Computed values

NbV3Ni8 intermetallic in No. 71, +0.5% biaxial strain in the (001) plane; CHGNet 0.3.0 (machine-learned potential); lowest optical phonon frequency at Γ (imaginary shown as negative) -95.86 1/cm